Relaxed structures from a DFT study of Ti on In's site at the P core of the 90° Shockley partial in InP (F-43m)

They can include metastable forms and reference structures, such as a clean host or a free molecule. Learned potentials proposed many of the starting structures, and made any amorphous part.

The defect in the dipole's cell (In287P288Ti, charge +1), relaxed in r2SCAN with forces of up to 0.22 eV/Å left:
576
Lattice="20.4103 -20.5032 0.021 22.9027 20.5032 -0.0398 0 0 16.707" pbc="T T T"
P 11.42 -10.668 0.019
P 21.144 -7.263 0.001
P 28.299 -7.278 0.01
In 30.695 -6.457 0.042
In 8.953 -6.367 0.014
In 23.552 -6.401 0
P 30.782 -3.889 0.045
P 8.851 -3.813 0.013
In 3.958 -2.981 0.002
In 18.938 -2.986 -0.002
P 19.368 -0.451 -0.008
In 1.104 0.424 -0.002
In 8.182 0.402 0.034
P 36.873 2.931 -0.015
P 22.073 2.989 -0.01
In 17.376 3.9 -0.005
In 24.487 3.866 -0.01
P 17.441 6.445 0.003
P 24.6 6.42 -0.006
P 31.887 6.356 0.035
In 19.833 7.279 -0.005
In 27.02 7.268 0
In 34.309 7.254 -0.009
P 12.646 9.785 -0.011
P 19.842 9.831 0.002
P 27.054 9.828 -0.007
In 15.033 10.631 0.022
In 22.238 10.691 -0.012
In 29.475 10.685 0.005
P 22.181 13.249 -0.019
P 29.441 13.246 -0.017
In 17.384 14.022 -0.015
In 24.587 14.103 -0.025
P 3.527 -0.444 0.062
In 31.863 3.779 0.114
P 14.99 13.193 0.071
In 14.547 0.591 0.194
In 33.163 -3.075 0.298
P 33.924 -0.614 0.883
In 12.053 0.592 1.464
P 35.993 -0.63 1.733
P 12.759 -3.719 1.928
In 12.677 -6.297 2.029
P 30.048 -0.501 2.011
In 25.389 0.443 1.994
In 40.842 0.447 2.031
P 11.425 3.036 2.011
In 6.752 3.889 2.03
In 13.787 3.937 2.047
In 9.061 7.269 2.03
P 20.808 16.641 2.037
In 23.205 17.507 2.037
P 22.832 20.054 2.04
P 17.62 -17.51 2.083
In 20.033 -16.651 2.09
P 19.911 -14.097 2.09
P 27.079 -14.067 2.066
In 15.033 -13.264 2.095
In 22.318 -13.245 2.09
P 15.039 -10.686 2.091
P 22.284 -10.688 2.087
P 29.445 -10.69 2.08
In 31.854 -9.917 2.093
In 10.218 -9.761 2.113
In 17.467 -9.824 2.093
In 24.682 -9.828 2.09
P 31.844 -7.376 2.103
P 17.524 -7.257 2.098
P 24.72 -7.271 2.088
P 10.235 -7.177 2.1
In 19.95 -6.405 2.091
In 27.116 -6.43 2.093
P 27.23 -3.87 2.082
P 5.216 -3.818 2.103
P 20.117 -3.845 2.094
In 36.507 -3.139 2.099
In 22.543 -2.971 2.075
In 29.616 -3.038 2.121
In 7.643 -2.918 2.139
In 15.287 -2.93 2.059
P 15.908 -0.441 2.117
P 22.952 -0.429 2.058
In 4.779 0.425 2.128
In 18.28 0.426 2.107
P 4.388 2.972 2.068
P 18.507 2.984 2.083
P 25.71 2.99 2.063
In 35.546 3.723 2.075
In 28.16 3.83 2.078
In 20.899 3.853 2.084
P 35.509 6.317 2.065
P 21.006 6.41 2.086
P 28.245 6.394 2.082
P 13.84 6.472 2.082
In 30.679 7.24 2.129
In 16.242 7.266 2.089
In 23.405 7.28 2.085
P 16.238 9.816 2.106
P 23.436 9.839 2.081
P 30.709 9.82 2.093
In 18.632 10.661 2.088
In 25.847 10.698 2.08
P 18.576 13.216 2.084
P 25.81 13.259 2.069
In 20.965 14.085 2.068
In 28.228 14.125 2.074
In 34.218 -6.547 2.221
P 33.035 2.881 2.248
P 7.233 -0.38 2.251
P 34.163 -4.007 2.404
In 32.347 0.419 2.646
P 12.322 -0.421 3.856
P 39.56 -0.44 4.05
In 28.83 0.43 4.045
In 37.088 0.431 3.987
P 13.867 -7.182 4.15
In 11.646 -2.887 4.087
P 26.45 -0.441 4.134
In 1.129 0.43 4.146
P 14.923 2.973 4.12
P 36.849 2.971 4.144
P 7.873 3.1 4.14
In 39.291 3.84 4.125
In 10.264 3.932 4.11
P 10.255 6.475 4.12
P 24.418 16.648 4.134
In 19.633 17.525 4.127
P 21.224 -17.523 4.177
In 23.625 -16.665 4.18
P 16.277 -14.105 4.177
P 23.503 -14.111 4.178
In 25.898 -13.259 4.172
In 18.699 -13.248 4.177
P 11.425 -10.679 4.192
P 18.678 -10.688 4.176
P 25.851 -10.706 4.175
In 28.246 -9.883 4.171
In 13.839 -9.765 4.17
In 21.091 -9.833 4.176
P 21.143 -7.274 4.176
P 28.247 -7.34 4.178
In 30.655 -6.605 4.192
In 16.318 -6.364 4.182
In 23.545 -6.406 4.174
In 9.032 -6.238 4.191
P 30.645 -4.079 4.182
P 37.697 -3.907 4.196
P 16.445 -3.801 4.19
P 23.695 -3.85 4.171
P 9.065 -3.632 4.196
In 3.926 -2.994 4.179
In 18.916 -2.967 4.179
In 26.095 -2.986 4.17
P 3.532 -0.451 4.171
P 19.368 -0.434 4.234
In 14.718 0.399 4.194
In 21.796 0.434 4.178
P 29.359 2.947 4.185
P 22.09 2.985 4.166
In 17.31 3.834 4.162
In 24.505 3.855 4.156
P 17.404 6.396 4.178
P 24.618 6.418 4.164
P 31.883 6.351 4.241
In 19.801 7.25 4.171
In 34.313 7.239 4.16
In 12.651 7.278 4.17
In 27.036 7.283 4.166
P 12.641 9.819 4.177
P 19.823 9.808 4.173
P 27.081 9.85 4.163
In 15.047 10.608 4.209
In 22.22 10.677 4.167
In 29.505 10.731 4.173
P 22.167 13.236 4.157
P 29.51 13.312 4.156
In 17.392 14.04 4.183
In 24.572 14.093 4.153
In 31.849 3.775 4.33
P 15.025 13.15 4.258
In 8.357 0.582 4.379
In 32.927 -3.129 4.494
P 32.257 -0.64 5.123
In 10.846 0.584 5.653
P 30.182 -0.634 5.953
P 36.124 -0.504 6.129
In 40.818 0.432 6.141
P 11.43 3.035 6.175
In 20.889 3.839 6.248
In 13.82 3.853 6.223
In 28.129 3.857 6.246
P 13.834 6.412 6.241
In 9.063 7.266 6.221
In 23.403 7.267 6.249
In 25.844 10.683 6.249
P 25.799 13.243 6.238
In 20.969 14.093 6.245
In 28.216 14.104 6.237
P 20.816 16.652 6.226
In 23.21 17.52 6.225
P 22.844 20.07 6.19
P 17.598 -17.52 6.257
In 20.019 -16.663 6.263
P 19.901 -14.106 6.268
P 27.079 -14.072 6.274
In 22.311 -13.254 6.267
In 15.076 -13.219 6.266
P 15.057 -10.655 6.255
P 22.277 -10.695 6.267
P 29.448 -10.688 6.261
In 31.85 -9.891 6.289
In 10.22 -9.766 6.279
In 17.484 -9.813 6.263
In 24.675 -9.835 6.26
P 17.537 -7.254 6.257
P 24.708 -7.279 6.265
P 31.846 -7.348 6.299
P 10.235 -7.181 6.276
In 27.107 -6.456 6.266
In 19.96 -6.404 6.264
In 12.675 -6.3 6.262
P 27.201 -3.901 6.271
P 5.194 -3.847 6.258
P 20.122 -3.848 6.261
P 12.747 -3.716 6.268
In 29.589 -3.124 6.25
In 36.506 -3.05 6.269
In 22.547 -2.978 6.269
In 7.609 -2.925 6.261
In 15.256 -2.914 6.299
P 6.99 -0.437 6.314
P 22.96 -0.439 6.266
In 4.62 0.42 6.294
In 18.124 0.431 6.307
In 25.362 0.459 6.25
P 4.378 2.978 6.255
P 18.484 2.978 6.253
P 25.693 3.002 6.256
In 35.641 3.849 6.275
In 6.753 3.881 6.256
P 21 6.401 6.256
P 28.235 6.415 6.263
P 35.56 6.406 6.251
In 16.227 7.246 6.271
In 30.667 7.264 6.307
P 16.237 9.799 6.299
P 23.432 9.827 6.252
P 30.705 9.837 6.269
In 18.632 10.646 6.264
P 18.589 13.199 6.263
In 34.235 -6.542 6.362
P 15.664 -0.377 6.416
P 33.221 2.942 6.429
P 34.195 -3.998 6.491
In 33.849 0.472 6.802
P 10.573 -0.439 8.03
In 29.127 0.439 8.191
In 37.365 0.406 8.158
In 25.893 -13.207 8.346
P 25.872 -10.656 8.35
In 28.275 -9.83 8.344
P 13.899 -7.23 8.327
In 16.34 -6.395 8.35
P 16.493 -3.842 8.346
In 11.272 -2.907 8.258
P 19.368 -0.451 8.345
P 39.744 -0.456 8.275
P 26.65 -0.432 8.266
In 21.77 0.442 8.331
P 36.879 2.934 8.341
P 7.931 2.979 8.322
P 22.073 2.99 8.342
P 29.394 2.976 8.314
P 15.001 3.104 8.335
In 10.292 3.889 8.275
In 17.376 3.899 8.347
In 24.487 3.867 8.34
In 39.295 3.855 8.32
P 10.254 6.439 8.302
P 24.6 6.421 8.346
In 12.654 7.243 8.328
In 19.833 7.279 8.347
In 34.309 7.253 8.344
P 12.647 9.79 8.342
P 27.054 9.828 8.345
In 22.238 10.692 8.341
P 29.44 13.247 8.335
P 22.181 13.25 8.334
In 17.392 14.021 8.348
In 24.587 14.104 8.329
P 24.446 16.66 8.312
In 19.622 17.492 8.326
P 21.215 -17.524 8.354
In 23.614 -16.662 8.359
P 16.282 -14.091 8.359
P 23.509 -14.102 8.356
In 18.704 -13.237 8.359
P 11.42 -10.669 8.374
P 18.679 -10.676 8.357
In 13.846 -9.799 8.35
In 21.094 -9.823 8.356
P 21.146 -7.262 8.358
P 28.304 -7.272 8.354
In 8.953 -6.367 8.366
In 23.554 -6.399 8.357
In 30.699 -6.444 8.369
P 30.802 -3.877 8.374
P 37.665 -3.933 8.362
P 8.851 -3.813 8.365
P 23.725 -3.838 8.363
In 3.959 -2.981 8.356
In 18.938 -2.986 8.353
In 26.134 -2.961 8.362
P 3.528 -0.443 8.417
In 1.105 0.425 8.352
In 8.182 0.403 8.387
P 17.441 6.444 8.356
P 31.888 6.352 8.393
In 27.019 7.268 8.352
P 19.842 9.831 8.353
In 15.038 10.626 8.389
In 29.474 10.685 8.358
P 15.002 13.185 8.445
In 14.547 0.59 8.547
In 31.869 3.773 8.467
In 33.198 -3.09 8.648
P 33.941 -0.624 9.234
In 12.052 0.592 9.818
P 36.005 -0.629 10.087
P 12.756 -3.72 10.281
In 25.389 0.449 10.348
P 17.624 -17.507 10.439
In 20.037 -16.648 10.445
P 19.914 -14.094 10.444
P 27.083 -14.061 10.419
In 15.033 -13.265 10.448
In 22.322 -13.241 10.443
P 15.039 -10.687 10.445
P 22.291 -10.683 10.442
P 29.451 -10.679 10.43
In 31.861 -9.907 10.444
In 17.467 -9.824 10.447
In 24.689 -9.822 10.442
P 31.849 -7.356 10.443
P 24.732 -7.264 10.443
In 19.949 -6.404 10.447
In 27.13 -6.425 10.438
In 12.676 -6.298 10.382
In 22.536 -2.967 10.439
In 15.284 -2.93 10.412
P 30.054 -0.49 10.367
P 22.953 -0.426 10.414
In 40.847 0.449 10.387
P 4.39 2.975 10.422
P 11.425 3.037 10.365
P 18.507 2.983 10.436
P 25.709 2.994 10.417
In 35.552 3.722 10.43
In 28.159 3.829 10.425
In 6.754 3.893 10.383
In 13.787 3.937 10.4
In 20.899 3.854 10.436
P 35.509 6.316 10.419
P 21.006 6.41 10.438
P 28.244 6.393 10.434
P 13.841 6.473 10.435
In 9.065 7.277 10.383
In 16.245 7.258 10.445
In 23.405 7.28 10.436
P 23.437 9.839 10.433
P 30.708 9.821 10.446
In 18.639 10.655 10.444
In 25.848 10.699 10.432
P 18.586 13.209 10.442
P 25.811 13.259 10.421
In 20.973 14.082 10.426
In 28.229 14.127 10.427
P 20.824 16.639 10.41
In 23.217 17.51 10.4
P 22.836 20.056 10.397
In 10.217 -9.762 10.466
P 17.523 -7.257 10.452
P 10.233 -7.177 10.453
P 27.282 -3.865 10.457
P 5.218 -3.817 10.456
P 20.112 -3.843 10.452
In 36.491 -3.137 10.467
In 29.674 -3.029 10.461
In 7.644 -2.917 10.491
P 15.907 -0.442 10.47
In 4.78 0.428 10.482
In 18.279 0.426 10.46
In 30.677 7.241 10.481
P 16.246 9.808 10.467
In 34.224 -6.53 10.577
P 7.234 -0.379 10.604
P 33.041 2.864 10.609
P 34.089 -3.959 10.878
In 32.366 0.395 10.987
P 12.322 -0.421 12.21
In 37.09 0.432 12.337
In 11.646 -2.887 12.44
P 39.559 -0.44 12.403
In 28.829 0.438 12.398
P 21.229 -17.519 12.531
In 23.63 -16.659 12.534
P 16.277 -14.104 12.531
P 23.51 -14.104 12.531
In 18.7 -13.246 12.53
In 25.906 -13.248 12.525
P 11.423 -10.68 12.545
P 18.68 -10.687 12.53
P 25.865 -10.69 12.528
In 28.263 -9.867 12.524
In 13.837 -9.767 12.524
In 21.094 -9.831 12.529
P 21.148 -7.271 12.529
P 28.269 -7.311 12.531
P 13.865 -7.183 12.503
In 30.684 -6.606 12.546
In 16.316 -6.365 12.536
In 23.551 -6.403 12.527
In 9.032 -6.237 12.545
P 30.857 -4.033 12.539
P 16.439 -3.802 12.543
P 23.709 -3.846 12.524
P 9.065 -3.632 12.55
In 3.934 -2.992 12.535
In 18.906 -2.965 12.532
In 26.112 -2.984 12.525
P 3.534 -0.45 12.525
P 26.451 -0.438 12.488
In 1.133 0.433 12.501
In 14.718 0.398 12.548
In 21.792 0.438 12.531
P 14.924 2.971 12.473
P 22.088 2.988 12.519
P 29.354 2.951 12.539
P 36.852 2.97 12.501
P 7.874 3.102 12.493
In 17.311 3.83 12.517
In 39.294 3.842 12.481
In 10.265 3.934 12.463
In 24.502 3.859 12.509
P 17.408 6.39 12.533
P 24.617 6.42 12.517
P 10.255 6.478 12.472
In 19.804 7.246 12.525
In 34.312 7.238 12.514
In 12.653 7.279 12.522
In 27.035 7.283 12.518
P 12.64 9.823 12.529
P 19.829 9.803 12.529
P 27.081 9.851 12.516
In 22.225 10.674 12.522
In 29.504 10.733 12.526
P 22.174 13.232 12.513
P 29.51 13.313 12.509
In 17.403 14.031 12.538
In 24.577 14.092 12.508
P 24.429 16.647 12.492
In 19.624 17.525 12.483
P 37.681 -3.915 12.555
P 19.365 -0.433 12.587
P 31.881 6.349 12.592
In 15.048 10.605 12.56
P 15.028 13.155 12.608
In 8.357 0.584 12.732
In 31.843 3.774 12.676
Ti 32.961 -3.047 12.833
P 32.237 -0.72 13.481
In 10.846 0.585 14.006
P 30.164 -0.635 14.32
P 36.108 -0.505 14.475
In 40.816 0.433 14.496
P 11.431 3.035 14.528
P 22.843 20.071 14.542
P 17.6 -17.519 14.611
In 20.021 -16.662 14.617
P 19.903 -14.105 14.621
P 27.079 -14.07 14.627
In 22.312 -13.253 14.62
In 15.072 -13.223 14.619
P 15.054 -10.658 14.608
P 22.28 -10.693 14.62
P 29.445 -10.687 14.617
In 31.849 -9.903 14.645
In 10.22 -9.766 14.632
In 17.482 -9.815 14.616
In 24.679 -9.833 14.614
P 17.535 -7.255 14.609
P 24.715 -7.277 14.617
P 10.234 -7.18 14.63
In 27.115 -6.46 14.627
In 19.959 -6.404 14.615
In 12.675 -6.3 14.616
P 27.253 -3.908 14.601
P 5.197 -3.847 14.613
P 20.118 -3.848 14.609
P 12.745 -3.717 14.622
In 29.648 -3.129 14.619
In 36.447 -3.052 14.597
In 22.54 -2.977 14.612
In 7.612 -2.924 14.616
P 22.956 -0.437 14.616
In 4.622 0.421 14.648
In 25.356 0.465 14.602
P 4.38 2.979 14.609
P 18.485 2.977 14.609
P 25.689 3.006 14.609
In 20.889 3.839 14.604
In 35.633 3.842 14.627
In 6.754 3.881 14.609
In 13.821 3.852 14.576
In 28.125 3.861 14.601
P 13.835 6.411 14.592
P 21.001 6.4 14.612
P 28.234 6.417 14.615
P 35.555 6.4 14.604
In 16.228 7.243 14.623
In 9.063 7.265 14.574
In 23.404 7.266 14.605
P 16.239 9.798 14.648
P 23.434 9.826 14.608
P 30.704 9.838 14.621
In 18.636 10.64 14.617
In 25.846 10.682 14.604
P 18.593 13.194 14.617
P 25.802 13.241 14.594
In 20.973 14.09 14.598
In 28.218 14.104 14.591
P 20.817 16.649 14.572
In 23.212 17.521 14.576
P 31.833 -7.354 14.665
In 34.216 -6.548 14.697
P 34.05 -3.959 14.731
In 15.253 -2.914 14.654
P 6.99 -0.436 14.666
In 18.123 0.431 14.662
In 30.665 7.266 14.658
P 15.663 -0.377 14.771
P 33.207 2.932 14.775
In 33.835 0.467 15.154
P 10.573 -0.439 16.383
In 37.352 0.401 16.517
In 11.272 -2.907 16.613
P 39.734 -0.456 16.625
P 26.643 -0.435 16.613
In 29.115 0.447 16.561
In 10.291 3.887 16.628
P 21.215 -17.525 16.707
In 23.614 -16.663 16.713
P 16.279 -14.094 16.712
P 23.508 -14.103 16.709
In 18.702 -13.239 16.712
In 25.891 -13.21 16.701
P 18.677 -10.678 16.709
P 25.869 -10.659 16.705
In 13.846 -9.799 16.704
In 21.093 -9.825 16.708
In 28.272 -9.835 16.705
P 13.899 -7.23 16.68
In 16.34 -6.395 16.703
P 37.637 -3.932 16.675
P 16.493 -3.842 16.699
P 23.724 -3.84 16.695
In 26.135 -2.968 16.685
In 21.769 0.442 16.685
P 7.931 2.978 16.675
P 29.388 2.982 16.669
P 15.001 3.104 16.688
In 39.291 3.852 16.672
P 10.253 6.437 16.655
In 12.655 7.238 16.68
P 24.444 16.659 16.662
In 19.601 17.491 16.653
